Within DFT (PBEsol), Ti2ZnGa [I4/mmm] is found to have a ⟨ρλ⟩ (orientational average) of 10.26 10⁻¹⁶ Ω m², a basal-plane resistivity scaling figure of merit (ρ_0λ) of 8.243 10⁻¹⁶ Ω m², a c-axis resistivity–mean free path product of 20.10 10⁻¹⁶ Ω m², a VRH Poisson's ratio of 0.299, a longitudinal wave velocity of the polycrystalline aggregate of 5.673 km/s and an isotropic aggregate V_S of 3.040 km/s.